Computed values

An O atom (bonded to 1 In, 1 Ga and 1 Zn at 1.83 to 2.06 Å) in reduced-density amorphous InGaZnO4 (ρ = 5.53 g cm⁻³) (undefected host, quenched structure no. 3) was studied in HSE06 on r2SCAN geometries (remark: such values missed their lab check; a learned potential made the glass), where its ¹⁷O C_Q equals 5.69 MHz.
the aqueous equilibrium [Al(HO2)2(H2O)4]⁺ + HO2⁻ ⇌ [Al(HO2)3(H2O)3] + H2O (ligand, in any protonation state: peroxide) was studied in ωB97M-V/SMD//B3LYP-D4 with no outer waters (remark: this method missed its lab check; the method's mean absolute error on like measurements is 8.1 log units), where its base-10 logarithm of the binding constant K at 25 °C equals 13.1 and its ΔG° of reaction at 25 °C equals -74.8 kJ mol⁻¹.